DFT results

[r²SCAN+rVV10 with HSE06 band edges] rock-salt calcium selenide, calcium interstitial, growth conditions giving the lowest defect formation energy (remark: further charges may be stable): formation energy (EF = Eg/2) = 2.17 eV
[r²SCAN+rVV10 with HSE06 band edges] ThNI (P4/nmm), Th vacancy, in the growth that favours it most: formation energy (EF = Eg/2) = 5.80 eV
[r²SCAN with HSE06 band edges] WMg₃N₄ (Pmn2₁, No. 31), nitrogen vacancy defect, Wyckoff 2a (0, 0.14, 0.6), at the chemical potential limit that most favors the defect (remark: further charges may be stable): formation energy (EF = Eg/2) = 1.88 eV
[r²SCAN+rVV10 with HSE06 band edges] ordered GeSe₀.₇₅S₀.₂₅ (P1̄, No. 2), selenium-on-sulfur antisite, growth conditions giving the lowest defect formation energy: formation energy (EF = Eg/2) = -0.02 eV
[r²SCAN with HSE06 band edges] BeCdS₂ (Pna2₁, No. 33), beryllium interstitial, growth conditions giving the lowest defect formation energy: formation energy (EF = Eg/2) = 2.43 eV
[r²SCAN with HSE06 band edges] beta-silicon nitride (P6₃/m, No. 176), substitutional cerium impurity at the silicon site, growth conditions giving the lowest defect formation energy (remark: further charges may be stable): formation energy (EF = Eg/2) = 4.40 eV
[r²SCAN+rVV10 with HSE06 band edges] ordered Mg₀.₅Cd₀.₅Se (R3m, No. 160), cadmium vacancy defect, growth conditions giving the lowest defect formation energy: formation energy (EF = Eg/2) = 1.68 eV
[r²SCAN+rVV10 with HSE06 band edges] CuCdAlTe3 (Cm), interstitial H, in the growth that favours it most: formation energy (EF = Eg/2) = 1.34 eV